DFT results

formula; system; method; remark; binding energy Eb of the oxygen 1s level with respect to the vacuum level of the surface without adsorbates (calibrated to one measured line) [eV]; XPS chemical shift of O 1s from the substrate component [eV]
(101) surface of α-cristobalite SiO2 with a single-silanol density of 4.9 nm⁻²; "O atom (in a molecule with no bond to the surface; bonded to C; accepting 2 H bonds from O) of intact adsorbed HCOOH, coverage = 0.61/nm2"; HSE06 ΔSCF on r2SCAN+rVV10 geometries; its lab check passed, but had no case like this; 538.71; 0.76